Calculated properties

formula & space group & functional & result \\
\hline
CsHf3N4 & P63/mmc & r2SCAN meta-GGA & incompressibility 154 GPa \\
Li24N28Zr15 & P3 & r2SCANh & magnetic moment 0.00 Bohr magnetons per atom \\